compound; system; method; remark; q(EF = E_VBM), 4H-SiC [e]; lowest-formation-energy charge state at the 4H-SiC conduction band minimum [e]
interstitial H near the interface of nitrided SiO2 on 4H-SiC(11-20); 6.8 Å into the 4H-SiC from interface 2, bonded to 1 C at charge +1, bonded to 4 Si at charge -1; r2SCAN; "one site in one model; shallow levels aren't counted"; 1; -1